Computed values

## Ti adatom on Zn(0001)
r2SCAN+rVV10 results
remark: functionals disagree on its spin
shortest adatom–Zn bond length at the saddle point of the hop with the lowest activation energy: 2.62 Å
zTS − z_top(clean) for the lowest-barrier hop: 1.90 Å
net Bader charge at the saddle point of the lowest-energy hopping path: 0.72 e
adatom spin moment magnitude (Hirshfeld) at the lowest-barrier hopping saddle point: 2.50 Bohr magnetons